Mo₆NbTa [P4/mmm], at the lattice parameters of TaNbCo₆ | DFT (PBEsol) | average nearest-neighbor distance: 2.526 Å | ⟨dNN⟩ (Mo site, 12-fold coordination): 2.535 Å